Simulation summary

Crystal; Symmetry; Case; Theory; Remark; Result
Zn(C₇H₆N₂)(OH)(H₂O)₂⁺ (aq); -; "tetrahedral, singlet, ligand bound by 1 ring N, protonated at ring N; ligand, in any protonation state: benzimidazole"; B3LYP-D4/C-PCM with no outer waters; -; highest harmonic vibrational frequency 3815 cm^-1
clean (111)A surface of GaAs with 2×2 reconstruction; -; reaction GaCH3(g) → GaCH3* (adsorption of a growth species), 1.66 nm² cell; HSE06-D3(BJ)//r2SCAN+rVV10; not checked against measurements; adsorption energy E_ads (negative if bound) -0.90 eV
ZnMe2 adsorbed on amorphous Al2O3 with 7.2 OH per nm²; -; coverage 0.90 per nm², intact; r2SCAN+rVV10; "one small patch, and a learned potential made the glass; the surface is metastable, as it has a lower form"; "surface preparation energy (distortion to the adsorption geometry) 0.15 eV; ΔE_def of the adsorbate 0.11 eV; interaction energy between the deformed adsorbate and the deformed surface -1.17 eV; dispersion component of the adsorption energy from the nonlocal correlation functional -0.35 eV"
pair of neutral Mn and Re atoms in vacuum; -; lowest electronic state found, the interaction energy over the bare nuclei's repulsion; scalar-relativistic r2SCAN; "not checked against measurements; lacks spin-orbit coupling, which matters here"; "screening function of the repulsive pair potential at 1 Å 0.00468; screening function of the repulsive pair potential at 1.1 Å 0.00300; screening function of the repulsive pair potential at 1.2 Å 0.00187; screening function of the repulsive pair potential at 1.3 Å 0.00111; screening function of the repulsive pair potential at 1.4 Å 0.000629; screening function of the repulsive pair potential at 1.5 Å 0.000330"
bimolecular step Ta(CH₃CH(CH₂)CH₃)Cl₄_ads + H_ads → TaCl₄_ads + CH₃CH(CH₃)CH₃_ads on the Al-terminated Al₃Ta(110) slab; -; -; harmonic transition-state theory on RPBE//rev-vdW-DF2; the program warned about an electronic state; log10 kb (s⁻¹ per site, unit coverages) at 300 °C -6.3
the aqueous equilibrium [In(NH2OH)(H2O)5]³⁺ + NH2OH ⇌ [In(NH2OH)2(H2O)4]³⁺ + H2O; -; ligand, in any protonation state: hydroxylamine; ωB97M-V/SMD//B3LYP-D4 with 12 explicit outer waters; "this method missed its lab check; the method's mean absolute error on like measurements is 1.8 log units"; "base-10 logarithm of the binding constant K at 25 °C 1.1; standard reaction Gibbs energy at 25 °C -6.2 kJ mol⁻¹"
silicon; -; N substitutional next to a C interstitial, in its lowest form at each charge; DD-r2SCAN; -; "(0/-) thermodynamic transition level above the valence band edge 0.95 eV; pressure coefficient of ε(0/-1) − EV -15 meV/GPa; pressure coefficient of the (0/-1) transition level relative to the conduction band, as depth below the CBM -2 meV/GPa"
zinc-blende GaP; F-43m; vacancy of Ga next to a vacancy of P, charge -1, spin 1/2, about Cs symmetry, nucleus: P with 4 Ga at 2.36 to 2.37 Å, 5.84 Å from the atom with the most spin, mean of 2 alike; DFT-HSE06; "this charge is never the stable one; the isotropic part lacks core polarization"; "³¹P HFC Axx (principal value of smallest magnitude) 20.7 MHz; median-magnitude eigenvalue of A(³¹P) 21.1 MHz; strongest principal phosphorus-31 hyperfine coupling 28.7 MHz"
a-HfO₂ slab with 6.7 surface OH per nm²; -; full inhibitor layer of trimethoxy(propyl)silane (bound by Si(nPr)(OMe)3 + H* → SiC5H13O2* + CH4O), 1.19 nm² cell, 2.5 molecules per nm²; r2SCAN+rVV10; one patch of a glass that a learned potential made; "widest pinhole diameter upon removal of the most weakly adsorbed molecule 4.1 Å; van der Waals surface coverage 0.96; largest opening diameter 1.4 Å; mean z_top of the molecules above the surface 4.5 Å"
Cu/Ru/Cu trilayer of fcc Cu(111) and hcp Ru(0001), the Ru being 4 atomic planes thick; -; listed from the bottom up, matched at 13:12:13 surface cells, strained by up to 1.8%, each crystal's close-packed rows turned from the last one's by 16° then 16°, the two leads aligned; LAK + Landauer transport; "the same calculation in r2SCAN missed its lab check on sharp joins of pure metals; an idealized interface"; "RA 1.06 fΩ m²; average reflection probability R 54.1 %; Landauer–Büttiker conductance per unit area 0.5107 ×10¹⁵ S/m²"
CHCHCHCHCCHC adsorbed on the Rh(111) surface; -; -; RPBE//rev-vdW-DF2; the same calculation in rev-vdW-DF2 missed its lab check; E_form using CH₄ gas and H₂ gas as references 9.04 eV
perovskite SrTiO3 with 1 Ca for Sr in 8 formula units; -; stress-free, space group P1, pseudocubic axes a ≤ b ≤ c; r2SCAN+rVV10; not checked against measurements; "cell length a 3.882 Å; lattice parameter b 3.883 Å; c lattice parameter 3.898 Å; V per formula unit 58.76 Å3; avg. ∠M–X–M (X = anion linking MX₆ octahedra) 169.6 degrees"
amorphous InGaZnO4; -; "O atom (bonded to 1 In, 1 Ga and 1 Zn; 3.22 Å from the defect) at interstitial H (charge +1; as a hydroxyl; nearest metals In at 2.6 Å, In at 2.6 Å, In at 2.8 Å, Ga at 3.3 Å and In at 3.3 Å)"; HSE06 on r2SCAN geometries; "such values missed their lab check; a learned potential made the glass"; oxygen-17 quadrupolar coupling C_Q 4.67 MHz
gas-phase reaction CH3N(CH3)CH2CHCH2 → HN(CH3)2 + CH2CCH2; -; -; CCSD(T)//PBE0-D3(BJ); not checked against measurements; reaction enthalpy at 298 K 119.6 kJ mol⁻¹
reaction Cu(CH3N(CH3)CH2C(CH3)O)(dmap)* → Cu(dmap)* + CH3N(CH3)CH2C(CH3)O* on Cu(111); -; dmap: 1-dimethylamino-2-propoxide; optB88-vdW//rev-vdW-DF2; this method puts whole depositions too far uphill; ΔEr (each adsorbed species calculated separately) 0.13 eV
near-interfacial V_O in an amorphous HfO₂/InGa₃Zn₂O₈ bilayer, both layers amorphous; -; 0.7 Å into the amorphous InGa3Zn2O8 from interface 2; HISS; "one site in one model; shallow levels aren't counted; a lower structure may be missing"; stable charge state across the a-InGa₃Zn₂O₈ band gap 2 e